Computed values

Task: estimate the r2SCAN result for Li$_{2}$Mn$_{2}$GeTe$_{5}$ in Cmc2$_{1}$.
Answer: volume 31.1 Å³/atom

In the lab, MnO2 (P42/mnm) shows a formation enthalpy of -520.9 kJ/mol (pyrolusite, 298 K).
Q: What does r2SCAN+U give for beta-manganese(IV) oxide in P4$_{2}$/mnm?
A: The energy of formation is -1.84 eV/atom.